First-principles data

clean TiN (100) facet, reaction MoCl5 → MoCl4* + Cl* at a full inhibitor layer of trichloro(propyl)silane (bound by Si(nPr)Cl3 → SiC3H7Cl2* + Cl*; 1.7 per nm²), less one molecule per cell,, cell footprint 1.78 nm² | r2SCAN+rVV10 (remark: an unconfirmed saddle; its electronic state is in doubt) | Bader charge of the reacting Ti atom at the transition state 1.80 e | Bader charge of the reacting Mo atom at the transition state 1.40 e | Bader charge of the reacting Cl atom at the transition state -0.64 e
bare C54-TiSi2(001), reaction Ru(chd)(CO)3 → C9H7O3Ru* + H* (by C-H scission; Ru(chd)(CO)3 = tricarbonyl(1,3-cyclohexadiene)ruthenium), 1.57 nm² cell | r2SCAN+rVV10 (remark: the slab has a lower form) | Bader charge of the reacting Ti atom at the transition state 1.38 e | Bader charge of the reacting C atom at the transition state -0.45 e | Bader charge of the reacting H atom at the transition state -0.42 e
amorphous TiO<sub>2</sub> film surface with an areal OH density of 4.1/nm², reaction SiMe2(NMe2)2 → SiMe2(NMe2)* + NMe2* (SiMe2(NMe2)2 = bis(dimethylamino)dimethylsilane), cell footprint 1.46 nm² | r2SCAN+rVV10 (remark: one patch of a glass that a learned potential made) | Bader charge of the reacting Ti atom at the transition state 2.34 e | Bader charge of the reacting O atom at the transition state -1.38 e | Bader charge of the reacting Si atom at the transition state 3.00 e | Bader charge of the reacting N atom at the transition state -1.20 e
α-cristobalite SiO2(101) with 4.9 single silanols per nm², etch step (*O)3Ti(OH) + HCl(g) → (*O)3TiCl + H2O(g) (HCl replacing OH; Ti in place of the reacting Si atom), 1.63 nm² cell | r2SCAN+rVV10 (remark: the saddle covers only a later part of the step; charges from the smooth valence density) | Bader charge of the reacting Ti atom at the transition state 2.26 e | Bader charge of the reacting O atom at the transition state -1.32 e | Bader charge of the reacting Cl atom at the transition state -0.61 e | Bader charge of the reacting H atom at the transition state 0.63 e